an O vacancy with added H near the interface of amorphous HfO2 on amorphous SiO2 (model 2), 1.0 Å into the amorphous HfO2 from interface 1 | TASK (remark: one site in one model; a metastable level in HSE06; the passivant doesn't stay bonded at the defect; a nearby site is lower; a lower state of another sort isn't counted; its depth differs with its charge; the same calculation in HSE06 missed its lab check) | trap energy ET − EV for the +3/+2 transition, with respect to the a-HfO2 valence band: 3.51 eV
oxygen-vacancy–hydrogen complex near the interface of an amorphous HfO2 film on amorphous Al2O3, 1.9 Å into the amorphous HfO2 from interface 1 | HSE06 hybrid DFT (remark: one site in one model; a metastable level; this method missed its lab check) | trap energy ET − EV for the +1/0 transition, with respect to the a-HfO2 valence band: 4.41 eV | trap energy ET − EV for the 0/-1 transition, with respect to the a-HfO2 valence band: 4.19 eV